Computed values

With r2SCAN, we obtain for a Te-on-I substitution (Te_{I}) in layered antiperovskite Na₄OI₂ (1/10 substitution) an a of 4.654 Å, a unit-cell edge length c of 15.85 Å, an avg. dopant–NN distance (9 neighbors) of 3.224 Å and a volume change per atom of -0.034 %.
With r2SCAN, we obtain for Lu₃In₅ (Cmmm, no. 65) an a of 9.051 Å, a unit cell dimension b of 9.225 Å, a unit-cell edge length c of 4.645 Å, a D_calc of 9.411 g cm⁻³, an average nearest-neighbor distance ⟨dNN⟩ of 3.158 Å and a mean interatomic distance between lutetium and its 12 nearest neighbouring atoms of 3.257 Å.
With r2SCAN, we obtain for a B-on-N substitution (B_{N}) (next to 5 Sc and 1 Ti) in Sc₂TiN₃ (I4/mmm, no. 139) (1/15 substitution) an a of 3.140 Å, a unit-cell edge length c of 13.22 Å, an avg. dopant–NN distance (6 neighbors) of 2.248 Å and a volume change per atom of 1.876 %.
With r2SCAN, we obtain for Sr₂Pt₄Si₃ (C2, no. 5) an a of 5.903 Å, a unit cell dimension b of 5.903 Å and a unit-cell edge length c of 10.48 Å.
With r2SCAN, we obtain for Zr₂PbO₂ (I4/mmm, no. 139) an a of 3.691 Å and a unit-cell edge length c of 11.97 Å.
With r2SCAN, we obtain for Ir substituting for Ni in L12 Ni3Sn (Pm-3m) (16.7% Ir) an a of 3.749 Å, an avg. dopant–NN distance (12 neighbors) of 2.651 Å and a volume change per atom of 5.052 %.
Calculations on SnMoS₄ (Cm, no. 8) with rVV10 yield an a of 5.953 Å, a unit cell dimension b of 3.437 Å, a unit-cell edge length c of 12.35 Å, a D_calc of 4.568 g cm⁻³, an average nearest-neighbor distance ⟨dNN⟩ of 2.538 Å and a mean interatomic distance between molybdenum and its 6 nearest neighbouring atoms of 2.495 Å.
With r2SCAN, we obtain for RuNi₈ (I4/mmm, no. 139) an a of 7.475 Å, a unit-cell edge length c of 3.540 Å, a D_calc of 9.581 g cm⁻³, an average nearest-neighbor distance ⟨dNN⟩ of 2.471 Å and a shortest nearest-neighbor distance of 2.457 Å.
With r2SCAN, we obtain for a Ni-on-Pt substitution (Ni_{Pt}) in Ca₂PtAu (Amm2, no. 38) (1/6 substitution) an a of 4.428 Å, a unit cell dimension b of 4.003 Å, a unit-cell edge length c of 10.78 Å, an avg. dopant–NN distance (9 neighbors) of 2.981 Å and a volume change per atom of -0.082 %.
Calculations on an In-on-Pd substitution (In_{Pd}) (site 1 of 3) in La₂Pd₄Ge₃Si (P4̄m2, no. 115) (1/16 substitution) with r2SCAN yield an a of 4.361 Å, a unit-cell edge length c of 10.19 Å, an avg. dopant–NN distance (4 neighbors) of 2.710 Å and a volume change per atom of 1.031 %.
With r2SCAN, we obtain for a P-on-S substitution (P_{S}) (5-fold site) in Mn₂SnS₄ (Cmmm, no. 65) (1/16 substitution) an a of 7.318 Å, a unit cell dimension b of 10.42 Å, a unit-cell edge length c of 3.664 Å, an avg. dopant–NN distance (5 neighbors) of 2.542 Å and a volume change per atom of -0.744 %.
Calculations on an Ir-on-Co substitution (Ir_{Co}) (next to 12 Co) in Co₇Al (Fm3̄m, no. 225) (1/28 substitution) with r2SCAN yield an a of 7.112 Å, an avg. dopant–NN distance (12 neighbors) of 2.548 Å and a volume change per atom of 1.187 %.
With r2SCAN, we obtain for Ag substituting for Cu in CuTa2O6 (Imm2) (1 in 4) an a of 5.546 Å, a unit cell dimension b of 7.501 Å, a unit-cell edge length c of 5.426 Å, an avg. dopant–NN distance (5 neighbors) of 2.389 Å and a volume change per atom of 3.945 %.
With r2SCAN, we obtain for Fe substituting for Co (site 2 of 3) in Co3NiSi2 (Pmn21) (1 in 12) an a of 3.705 Å, a unit cell dimension b of 4.871 Å, a unit-cell edge length c of 7.032 Å, an avg. dopant–NN distance (13 neighbors) of 2.529 Å and a volume change per atom of 0.626 %.
Calculations on a P-on-N substitution (P_{N}) (site 2 of 3) in YWN₃ (Pm, no. 6) (1/21 substitution) with r2SCAN yield an a of 3.992 Å, a unit cell dimension b of 3.654 Å, a unit-cell edge length c of 5.301 Å, a d_avg (doped site to nearest atom) of 2.250 Å and a volume change per atom of -1.323 %.
With r2SCAN, we obtain for Ti₂Ru₅Al₃ (P2/m, no. 10) an a of 6.708 Å, a unit cell dimension b of 3.045 Å, a unit-cell edge length c of 6.720 Å, a D_calc of 8.252 g cm⁻³, an average nearest-neighbor distance ⟨dNN⟩ of 2.602 Å and an angle between the a and c axes of the conventional cell of 90.06 deg.
With r2SCAN, we obtain for In₆GaNAs₆ (Cm, no. 8) an a of 7.229 Å, a unit cell dimension b of 4.174 Å and a unit-cell edge length c of 23.99 Å.
Calculations on Ti₂WCuAl₈ (Amm2, no. 38) with r2SCAN yield an a of 7.996 Å, a unit cell dimension b of 3.854 Å and a unit-cell edge length c of 11.79 Å.
With PBEsol, we obtain for RhCr₃S₆ (R3̄, no. 148) an a of 5.741 Å and a unit-cell edge length c of 16.74 Å.
Calculations on CaCuPtGe₂ (I4̄m2, no. 119) with r2SCAN yield an a of 4.211 Å, a unit-cell edge length c of 10.22 Å, a D_calc of 8.139 g cm⁻³, an average nearest-neighbor distance ⟨dNN⟩ of 2.626 Å and a shortest nearest-neighbor distance of 2.475 Å.
Calculations on Au substituting for Ni (site 3 of 4) in Co3PdNi4 (R3m) (6.25% Au) with r2SCAN yield an a of 2.540 Å, a unit-cell edge length c of 49.38 Å, an avg. dopant–NN distance (12 neighbors) of 2.560 Å and a volume change per atom of 2.004 %.
With r2SCAN, we obtain for NbCr₂ (I4₁/amd, no. 141) an a of 4.874 Å, a unit-cell edge length c of 6.909 Å, a D_calc of 7.968 g cm⁻³, an average nearest-neighbor distance ⟨dNN⟩ of 2.577 Å and a mean interatomic distance between niobium and its 16 nearest neighbouring atoms of 2.892 Å. Experimentally, NbCr2 (Fd-3m) has a density of 7.7 g/cm³.
Calculations on a Pt-on-Fe substitution (Pt_{Fe}) in Mn₃FeB₄ (Pm, no. 6) (1/4 substitution) with PBEsol yield an a of 4.067 Å, a unit cell dimension b of 2.984 Å, a unit-cell edge length c of 5.396 Å, an avg. dopant–NN distance (7 neighbors) of 2.231 Å and a volume change per atom of 2.262 %.
With r2SCAN, we obtain for Pd₂AuZn₃ (P4/mmm, no. 123) an a of 2.950 Å and a unit-cell edge length c of 10.01 Å.
Calculations on HgIn₂Se₂Te₂ (C2, no. 5) with r2SCAN yield an a of 8.628 Å, a unit cell dimension b of 12.00 Å and a unit-cell edge length c of 6.187 Å.
With r2SCAN, we obtain for Bi₂AsTe (R3̄m, no. 166) an a of 4.513 Å and a unit-cell edge length c of 20.50 Å.
Calculations on an As-on-Te substitution (As_{Te}) in Nb₂Se₃Te (P6̄m2, no. 187) (1/6 substitution) with r2SCAN+D3(BJ) yield an a of 3.495 Å, a unit-cell edge length c of 26.31 Å, an avg. dopant–NN distance (3 neighbors) of 2.533 Å and a volume change per atom of -0.650 %.
Calculations on V₃Ru₃Ga₂ (R3m, no. 160) with r2SCAN yield an a of 4.227 Å, a unit-cell edge length c of 20.73 Å, a D_calc of 9.249 g cm⁻³, an average nearest-neighbor distance ⟨dNN⟩ of 2.564 Å and a shortest nearest-neighbor distance of 2.545 Å.
With r2SCAN, we obtain for a Re-on-Ni substitution (Re_{Ni}) in beta-NiAl (1/16 substitution) an a of 2.879 Å, an avg. dopant–NN distance (8 neighbors) of 2.538 Å and a volume change per atom of 1.683 %.
Calculations on a Fe-on-Ni substitution (Fe_{Ni}) in Pd₆NiCu (P4/mmm, no. 123) (1/4 substitution) with r2SCAN yield an a of 3.842 Å, a unit-cell edge length c of 7.660 Å, an avg. dopant–NN distance (12 neighbors) of 2.706 Å and a volume change per atom of 0.318 %.
Calculations on a S-on-O substitution (S_{O}) in Rb₃WO₃F₃ (R3, no. 146) (1/9 substitution) with PBEsol yield an a of 6.548 Å, a unit-cell edge length c of 16.04 Å, a d_avg (doped site to nearest atom) of 2.261 Å and a volume change per atom of 3.357 %.
With r2SCAN, we obtain for Co₂WSi₂ (I4/mmm, no. 139) an a of 3.513 Å and a unit-cell edge length c of 9.820 Å.